Calculated properties

Crystal & Symmetry & Case & Theory & Remark & Result & observed \\
\hline
Ca4TeSe3 & R3m & - & Boltzmann equation in r2SCAN+rVV10 & - & coherence fraction κ$_{C}$/(κ$_{P}$ + κ$_{C}$) at 300 K from r2SCAN BTE calculations 4.25 %; highest-to-lowest directional ratio of lattice thermal conductivity κ$_{l}$ at 300 K obtained by solving the BTE with r2SCAN force constants 2.32; smallest principal value of the lattice thermal conductivity tensor at 300 K from the Boltzmann transport equation with r²SCAN 1.23 W m-1 K-1; average phonon linewidth-to-frequency ratio at 300 K from the Boltzmann transport equation with r2SCAN 2.10 %; orientation-averaged phonon thermal conductivity at 300 K from r²SCAN Boltzmann transport calculations 2.31 W m-1 K-1; average lattice thermal conductivity at 300 K for a grain size of 20 nm (r2SCAN+rVV10) 1.44 W m-1 K-1 & - \\
Li$_{4}$SrCa$_{2}$Si$_{2}$N$_{6}$ & C2/m, monoclinic & - & DFT-HSE06 & - & calculated band-gap energy 3.39 eV & - \\
W$_{3}$B$_{2}$ & P4/mbm, tetragonal & - & DFT-r2SCAN & - & intermediate-to-maximum principal plasma frequency ratio 1; solar-weighted absorptance of a planar surface 32 %; light transmittance τ$_{v}$ of a layer of thickness 200 nm under daylight illumination 0.00 %; LSPR quality factor −ε′/ε″ (λ = 555 nm) 0.47; 555 nm reflectivity 63 %; reflectance contrast between polarisations at 555 nm 4 points & - \\
Mg2VO3 & P-3m1 & - & r2SCAN+U & - & calculated band-gap energy 2.45 eV & - \\
Zr$_{6}$ZnBi$_{2}$ & P$\bar{6}$2m, hexagonal & - & anisotropic Eliashberg theory in PBEsol, with spin-orbit coupling & - & anisotropic Eliashberg T$_{c}$ with SOC 0.0 K & - \\
chalcopyrite CuAlTe$_{2}$ & - & - & phonons at Γ and the response to a field (r2SCAN) & - & AMSET input static dielectric constant ε$_{0}$ 10.1; effective polar optical phonon energy 35 meV & - \\
orthorhombic FeSi$_{2}$ (101) & - & without spin polarization & DFT-r2SCAN & - & γ$_{surf}$ 1.95 J/m² & - \\
ZnInPSe & R3m, rhombohedral & - & AMSET without the carriers' screening of phonons (r2SCAN's bands fitted to HSE06's, with spin-orbit coupling) & - & μ$_{p}$ at 600 K from AMSET 27 cm²/(V s); AMSET-calculated p-type power factor maximized over carrier concentration at 600 K 18.0 μW/(cm K²); thermoelectric power from AMSET for 10¹⁹ holes/cm³ at 600 K 383 μV K⁻¹; figure of merit zT at 600 K and optimal hole doping, using an assumed value of κ$_{l}$ 0.54; hole mobility μ$_{h}$ at 600 K along the second-highest-mobility axis (AMSET) 35 cm²/(V s); inverse hole lifetime due to polar phonons in the impurity-free crystal at 600 K 102.3 per ps & - \\
BaCdF$_{4}$ & I4$_{1}$/amd, tetragonal & - & r2SCAN+rVV10 & - & vertical energy gap from the conduction band edge to the next band up 3.05 eV; closest approach in energy of the top valence band to the next lower band around the VBM 0.00 eV; lowest hole effective mass in any crystal direction 3.43 m_0; hole effective mass in the heaviest direction 11.41 m_0; splitting between the spin-up and spin-down valence band maxima 0.00 eV; energy separation between the highest and second-highest valence bands at the VBM k-point 0.16 eV & - \\
LaIrIn4 & Cmcm & - & r2SCAN+rVV10, from the optical spectrum & - & plasma frequency of the conduction electrons 4.25 eV & - \\
δ-WN & P$\bar{6}$m2, hexagonal & - & DFT-PBEsol & - & elastic shear modulus 177 GPa; Young's modulus (Y) 464 GPa & WN (phase not stated): Young's modulus = 390 GPa (single crystal) \\
PdSnAs & P21/c & - & r2SCAN+rVV10 & - & current spin polarization (I$_{maj}$ − I$_{min}$)/(I$_{maj}$ + I$_{min}$) 0.00 %; rms Fermi velocity 5.94 10⁵ m/s; ħω_p (minimum over directions) 2.25 eV; product of bulk resistivity and electron mean free path 42.6 10⁻¹⁶ Ω m²; best-axis resistivity scaling figure of merit ρ$_{0}$ × λ 27.0 10⁻¹⁶ Ω m²; resistivity–mean free path product along the least favorable axis 61.1 10⁻¹⁶ Ω m² & - \\
ErCl$_{3}$ & P6$_{3}$/mmc, hexagonal & - & DFT-HSE06 & 4f levels left out & calculated smallest direct gap 4.65 eV; calculated electronic band gap E$_{g}$ with SOC included 4.63 eV & - \\
ScAlO$_{3}$ & P6$_{3}$cm, hexagonal & - & DFT-HSE06 & - & magnetization M 0.00 μ_B/atom & - \\
CaCe$_{2}$ThN$_{4}$ (201) & Cmmm, orthorhombic & - & DFT-r2SCAN & - & γ$_{surf}$ 0.81 J/m² & - \\
Tl$_{2}$Te$_{3}$ & C2/c, monoclinic & - & an optimally tuned hybrid (PBE-based, with a spin-orbit correction) & - & calculated lowest direct band gap minus fundamental band gap from the optimally tuned hybrid 0.09 eV & - \\